{"formula": "aqueous cleavage of the Hf-O bond of Hf(OH)3-OY(OH)2(H2O) (a cluster model of doped or mixed HfO2) by F⁻", "case": "microsolvated by 3 extra waters, 1 mol/L etchant, metal binds the entering ligand first", "xc": "r2SCAN-D4/SMD//B3LYP-D4", "remark": "this method missed its lab check; the metal has fewer neighbors than in many solids, so may react far more easily than its film; the metal may hold too few waters; ωB97M-V's barriers on metals are below measured ones; forms with a further bridge, which can be much lower, were left out", "activation free energy at 25 °C (largest rise from the reactants or any earlier minimum) [kJ mol⁻¹]": 46.1, "base-10 logarithm of the per-bond Eyring rate in s⁻¹ at 25 °C and an etchant concentration of 1 mol L⁻¹": 4.7}
{"formula": "Zr at the Σ11 (113) symmetric tilt grain boundary about [1-10] in bcc Mo", "case": "Mo-site substitution at the loosest site, GB area per solute 0.99 nm²", "xc": "r²SCAN", "remark": "this method missed its lab check", "impurity segregation energy with respect to the substitutional position in bulk Mo (negative = attractive) [eV]": -1.62}
{"formula": "gas-phase DEA pathway from NbF5(NH3) to F plus a NbF4(NH3)⁻ ion consisting of weakly bound subunits", "xc": "CCSD(T)//ωB97X-D3(BJ)", "remark": "not checked against measurements", "thermodynamic energy threshold E_thr at 0 K [eV]": 4.59}
{"formula": "beta-Ga2O3", "case": "Cl(O)–Li(Ga), charge 0, spin 1/2, on the Ga site with 4 O at a mean 1.84 Å and the O site with 3 Ga at a mean 1.91 Å, about C1 symmetry, nucleus: Ga with 6 O at 1.92 to 2.08 Å, 2.0 Å from the atom with the most spin", "xc": "DD-PBE0 on HSE06 geometries", "remark": "the isotropic part lacks core polarization", "gallium-69 contact hyperfine constant [MHz]": -55.7, "⁶⁹Ga anisotropic hyperfine parameter b (A∥ = a + 2b) [MHz]": -0.40}
{"formula": "gas-phase Ni(acac)2 + HI → Ni(acac)I + Hacac", "case": "Hacac: acetylacetone (enol), acac: acetylacetonate", "xc": "PW6B95-D3(BJ)//ωB97X-D3(BJ) (ωB97X-V for some structures)", "remark": "the same calculation in ωB97M-V missed its lab check on activation energies; the saddle lies below the separated products; a ground state's spin is unsure", "activation enthalpy at 298 K relative to the separated reactants on the triplet surface [kJ mol⁻¹]": -9.5}
{"formula": "O vacancy near the interface of orthorhombic Hf0.5Zr0.5O2(100) on amorphous Al2O3", "case": "depth 5.8 Å into o-Hf0.5Zr0.5O2 measured from interface 2, 2 Hf + 1 Zr coordination", "xc": "HSE", "remark": "one site in one model; shallow levels aren't counted", "stable charge state with the Fermi level at the VBM of orthorhombic Hf0.5Zr0.5O2 [e]": 2, "lowest-energy charge state with the Fermi level at the conduction-band minimum of orthorhombic Hf0.5Zr0.5O2 [e]": 0.00}
{"formula": "CuAu-ordered AlAs2Ga", "case": "Ba(Al), chemically ordered alloy", "xc": "r2SCAN with HSE06 band edges", "remark": "a further charge may be stable; this method missed its lab check", "most positive stable charge state [e]": 0.00, "lower end of the stable charge-state range [e]": -1}
{"formula": "antiferrodistortive O3SrTi", "case": "Cr(Ti), charge -1, spin 3/2, about C1 symmetry, nucleus: O with 2 Ti at 1.89 to 2.03 Å and 3 Sr at 2.71 to 2.78 Å, 4.31 Å from the atom with the most spin, mean of 2 alike", "xc": "PBEsol on HSE06 geometries", "remark": "some of the distortion may be the host's own; its structure isn't quite that of the measured centre", "a_iso(¹⁷O) [MHz]": 0.02, "anisotropic ¹⁷O hyperfine coupling constant b (A∥ = a + 2b) [MHz]": -0.29, "¹⁷O quadrupole coupling constant [MHz]": -0.56, "∫(ρ↑ − ρ↓) dV over the atom's Voronoi cell [electrons]": 0.004}
{"formula": "bixbyite In2O3", "sg": "Ia-3", "case": "Zn on In's site next to a vacancy of In, on the In site with 6 O neighbours at a mean 2.18 Å and the In site with 6 O neighbours at a mean 2.19 Å, net spin 0 μB at charge -2 and 1 μB at charge -3, in a metastable form at charge -2", "xc": "HSE", "remark": "one charge is never the lowest (negative U); a lower electronic state was found; the pair isn't bound at some charges; one vibration describes it poorly; the host also self-traps holes; such barriers missed their lab check, and real ones can be far lower", "classical activation energy for hole capture at charge -3, from the CC diagram [eV]": 0.02}
{"formula": "Co", "sg": "P63/mmc, hexagonal", "case": "self-supporting film (orientation (0001), thickness 0.79 nm), slab of 4 atomic layers, ordered H adlayer (9.6 atoms/nm²) on the top surface, 300 K, transport along [11-20]", "xc": "r2SCAN on rescaled PBEsol geometries", "remark": "not checked against measurements; for the clean film: a lower magnetic state may have been missed", "ballistic conductance normalised by that of the bare film for the same transport direction": 0.709}
{"formula": "gas-phase ion-pair formation e⁻ + Pt(CO)3(CNMe) → Pt(CO)3⁺ + CNMe⁻ (as loosely held pieces) + e⁻", "case": "CNMe: methyl isocyanide", "xc": "PBE0-D3(BJ)//ωB97X-D3(BJ)", "remark": "not checked against measurements", "thermodynamic energy threshold E_thr at 0 K [eV]": 9.83}
{"formula": "oxidative addition of PH3 to Ir(acac)(CO) to form IrH(acac)(PH2)(CO) in the gas phase", "case": "acac: acetylacetonate", "xc": "ωB97X-D3(BJ)", "entropy of reaction at 298 K and 1 bar [J/(mol K)]": -147.4, "ZPE correction to ΔH_rxn [kJ mol⁻¹]": 7.6}
{"formula": "a-InZnO (In:Zn = 5:1)", "case": "O atom (bonded to 4 In at 2.16 to 2.39 Å), sample 4, generated by quenching, no defect introduced", "xc": "r2SCAN with semicore states", "remark": "such values missed their lab check; a learned potential made the glass", "oxygen-17 quadrupolar coupling C_Q [MHz]": 2.68}
{"formula": "polar o-Hf0.5Zr0.5O2 with 3.12% of the cations replaced by Ba and 1.56% of the O sites left vacant as compensation", "case": "ε = -1% (biaxial), (111) film, Zr16Hf15BaO63 SQS supercell, uniform P reversal, oxygen moving across the cation planes via a Pbcm structure", "xc": "r2SCAN+rVV10", "mean anion–cation relative displacement [angstrom]": 0.651, "average effective charge carried by an anion during switching [e]": -2.04}
{"formula": "Rh(PF3) adsorbate on RhSi(011) in the MnP structure type (axis setting b < a < c), Si-terminated and precovered with 12.6 Si atoms per nm²", "case": "slab cell with a surface area of 1.58 nm²", "xc": "rev-vdW-DF2", "remark": "this method missed its lab check on clean surfaces; the search may have missed a lower arrangement of the layer", "formation energy referenced to solid Rh and gas-phase HF, PH3 and H2 [eV]": -3.84, "ΔE_ads relative to the clean surface (positive = weaker adsorption) [eV]": -1.28}
{"formula": "MoC", "sg": "P-6m2", "case": "Cd migration by the interstitial mechanism", "xc": "r²SCAN", "QTAIM (Bader) net atomic charge of Cd at the saddle point [e]": 0.10, "Cd magnetic moment at the saddle point [Bohr magnetons]": 0, "transition-state relaxation volume [Å^3]": 23.5, "shortest Cd–C separation in the transition-state geometry [angstrom]": 2.09, "shortest Cd–Mo separation in the transition-state geometry [angstrom]": 2.34}
{"formula": "hydroxylated monoclinic HfO2(-111) slab carrying 2.3 bridging and 2.3 terminal OH groups per square nanometer", "case": "band of the Hf-O stretch of OH bonded to two Hf (mixed with the bend of OH bonded to two Hf; the higher in wavenumber of 2 such; one mode per cell) at the reacting site after the step O-H* + HfBr4 → O-HfBr3* + HBr, 1.3 nm² per periodic cell", "xc": "r2SCAN+rVV10", "remark": "the product may have lower forms; less sure, as it couples to atoms that were held", "contribution of the assigned motion to the band [%]": 44}
{"formula": "vitreous Y2O3", "case": "reaction Y-O + HBr → Y-Br + H-O of one molecule with one Y-O bond, at one 2.28 Å bond picked for a low transition state and for a low product, with the attacked Y bonded to 5 O, and the leaving O to 4 Y at angles of 92°, 92° and 132° to the bond", "xc": "r2SCAN+rVV10", "remark": "this method missed its lab check on reaction energies; a learned potential made the glass; other bonds change too; the search is unsure in glasses with a metal; the molecule falls apart with no barrier; the attacked bond doesn't fully break; includes a lasting rearrangement of the glass", "Gibbs free energy of reaction at 25 °C with each gas at 1 bar [eV]": -1.06, "Gibbs free energy of reaction at 400 °C with each gas at 1 bar [eV]": -0.48, "Gibbs free energy of reaction at 900 °C with each gas at 1 bar [eV]": 0.28}
{"formula": "bare β-Si3N4 (0001) surface", "case": "surface Si atom (bonded to 3 N, and to O of the adsorbate; 0.3 Å below the adsorbate-free surface's top heavy atom; Si-N 1.70 to 1.76 Å, Si-adsorbate O 1.65 Å) beside intact adsorbed Si(OEt)4, adsorbed at a surface density of 0.67 × 10¹⁴ per cm²", "xc": "HSE06 ΔSCF on r2SCAN+rVV10 geometries", "remark": "its lab check passed, but had no case like this; the surface is metastable, as it has a lower form; partly dissociated, with a bond stretched by over 18%", "Si 2p3/2 binding energy (referenced to the vacuum level of the adsorbate-free surface, calibrated to one measured line) [eV]": 107.81, "silicon 2p3/2 core-electron binding energy shift (ΔCEBE) from the same level in the substrate [eV]": 1.00}
{"formula": "single Ir_Si defect 4.4 Å beneath the Si-terminated t-WSi2(112) surface", "xc": "rev-vdW-DF2", "remark": "this method missed its lab check on pure metals", "substitutional energy of Ir at the Si site (μ_Ir and μ_Si from the pure solids) [eV]": 2.29}
{"formula": "amorphous Ga-Zn oxide (Ga:Zn = 5:1)", "case": "Ga atom (neighbours O at 1.83, 1.84, 1.86 and 1.87 Å; nearest metal Ga at 3.06 Å; 2.59 Å from the defect) at interstitial H (charge 0; as unbonded H; nearest metals Zn at 2.4 Å, Ga at 2.6 Å, Ga at 2.7 Å, Ga at 2.7 Å and Ga at 2.8 Å)", "xc": "HSE06 on r2SCAN geometries", "remark": "a learned potential made the glass; this form is never the stable one in HSE06", "local s spin magnetization inside the PAW sphere [electrons]": -0.002, "p-projected spin density integrated over the atomic PAW sphere [electrons]": -0.002, "spin-up minus spin-down d occupation in the atom's PAW sphere [electrons]": 0.001}
{"formula": "pre-reactive complex for the oxidative addition reaction MoBr4 + CH3OH → MoH(CH3O)Br4 in the gas phase", "case": "spin multiplicity 3", "xc": "PW6B95-D3(BJ)//ωB97X-D3(BJ)", "remark": "not checked against measurements", "relative enthalpy ΔH at 298 K (isolated reactants taken as zero) [kJ mol⁻¹]": -64.3}
{"formula": "short-circuited W(110)/Pca2_1-Hf0.5Zr0.5O2(001)/W(110) heterostructure", "case": "8-cation-plane ordered alloy film, ε_biaxial = +1%, W (bcc) strained to match, abrupt contacts, single-domain state, P vs. cubic fluorite", "xc": "RPBE on r2SCAN+rVV10 geometries", "remark": "not checked against measurements", "electric field across the film thickness (negative when opposing the polarisation) [MV/cm]": 2.9}
{"formula": "quartz (O2Si)", "sg": "P3221, trigonal", "case": "Al(Si)–S(O), charge +2, spin 1/2, about C1 symmetry, nucleus: O with 2 Si at 1.59 to 1.64 Å, 3.9 Å from the atom with the most spin", "xc": "DD-PBE0 on HSE06 geometries", "a_iso(¹⁷O) [MHz]": -2.81, "anisotropic ¹⁷O hyperfine coupling constant b (A∥ = a + 2b) [MHz]": -0.59, "¹⁷O quadrupole coupling constant [MHz]": -5.79, "∫(ρ↑ − ρ↓) dV over the atom's Voronoi cell [electrons]": 0.003}
{"formula": "As at the coincidence interface of Cu(111) with β-Si3N4(0001)", "case": "one solute atom per 0.50 nm², matched at 9:1 surface cells, rotated by 0°, Si3N4 strained by -0.3% and -0.3%", "xc": "GGA-PBEsol", "remark": "not checked against measurements; an idealized interface, with no sites tried inside the Si3N4", "segregation energy at the most stable site, relative to a substitutional site in bulk Cu (negative = favorable segregation) [eV]": -0.50}
{"formula": "near-interface N_O in an a-HfO2/a-In2O3 stack", "case": "distance from interface 1 into the amorphous In2O3: 0.6 Å", "xc": "TASK", "remark": "one site in one model; the glass itself may hold the carrier; includes a wider rearrangement of the stack; a lower state of another sort isn't counted; the same calculation in HSE06 missed its lab check", "E(+5/+2) − E_V, with E_V of amorphous In2O3 [eV]": 1.42}
{"formula": "monoclinic (P21/c) Hf0.75Zr0.25O2 with Gd on 6.25% of the cation sites and compensating vacancies on 1.56% of the O sites", "case": "stress-free, one quasi-random Hf23Zr7Gd2O63 cell", "xc": "GGA-PBEsol", "remark": "not checked against measurements", "average high-frequency dielectric constant ε_∞": 4.96}
{"formula": "fluorinated (-111) facet of m-ZrO2 carrying 18.0 F per square nanometre", "case": "reaction Zr(tfac)2* + 2 F* → Zr vacancy + ZrF2(tfac)2(g) (tfac = trifluoroacetylacetonate) at a top Zr atom (originally bonded to 6 F; already out on the surface, 6.4 Å from its lattice site), rebuilt surface geometry, in-plane cell area 1.33 nm²", "xc": "rev-vdW-DF2//r2SCAN+rVV10", "remark": "not checked against measurements; crowded by its periodic images; the surface has many rebuilt forms, and lower ones may exist; the surface is metastable, as it has a lower form", "desorption energy of the volatile etch product [eV]": 2.92}
{"formula": "the gas-phase dissociation AsH(OiPr)2⁺ → AsH(OiPr)⁺ + OiPr", "xc": "ωB97M-V//ωB97X-D3(BJ)", "remark": "not checked against measurements", "reaction energy for dissociation at 0 K [eV]": 2.22}
{"formula": "the reaction Ir(EtCp)(cod)* → Ir(cyclo[C(CHCH3)CHCHCHCH])(cod)* + H* on Ir(211)", "case": "cod: 1,5-cyclooctadiene", "xc": "rev-vdW-DF2", "remark": "this method puts whole depositions too far uphill; an adsorbate's ring lies on the surface, and has nearly left its metal", "ΔE_r (each adsorbed species calculated separately) [eV]": -1.11}
{"formula": "individual In atom on the (110) surface of Cu", "xc": "GGA-PBEsol", "remark": "the same calculation in r2SCAN+rVV10 missed its lab check on metal adatoms", "adatom adsorption energy E_ads (gas-phase atom as zero, negative if bound) [eV]": -3.356}
{"formula": "the aqueous cleavage of the Si-O bond of Si(CH2CH2CF3)(CH3)2-OSiH3 (a cluster model of a silylated oxide or low-k film) by H3PO4", "case": "3 further explicit waters, etchant at 1 mol/L, direct path with no adduct", "xc": "ωB97M-V/C-PCM//B3LYP-D4", "remark": "this method missed its lab check; the change with temperature is unreliable", "base-10 logarithm of the per-bond Eyring rate in s⁻¹ at 80 °C and an etchant concentration of 1 mol L⁻¹": -5.3, "base-10 logarithm of the per-bond Eyring rate in s⁻¹ at 160 °C and an etchant concentration of 1 mol L⁻¹": -3.9}